[SevenNet-0 (machine-learned potential)] zirconium diselenide (space group Fm-3m, no. 225) (remark: doubtful: it includes the strain energy of another functional's geometry): energy per atom referenced to the P42/nmc structure = -12.65 meV atom⁻¹